- PuTa2Rh9 in P-3m1, no. 164: PET-OMat-S (machine-learned potential) volume 15.1 Å³ per atom